Simulation summary

monoclinic Ba1 Cu1 La1 S3 [#11] was studied in DFT (PBEsol), where its bulk modulus K equals 56 GPa.

Within r2SCAN+rVV10, sulfur substituting for nitrogen (SN) (site 2 of 3) in triclinic Ca2 Mo1 N3 [#2] (substituted fraction x = 1/18) (remark: doubtful: it includes the strain energy of another functional's geometry) is found to have an energy of substitution of 0.53 eV.

Within TM, I substituting for Se (site 5 of 5) in ZrPt3Se5Te3 [P3m1] (1 in 15) (remark: doubtful: it includes the strain energy of another functional's geometry) is found to have an energy of substitution of 0.27 eV.

Within DFT (PBEsol), a neutral B-on-Fe antisite in FeAl2B2 [P4/mbm] (40-atom cell) (remark: doubtful) is found to have a net μ_spin per cell of 1.824 μ_B.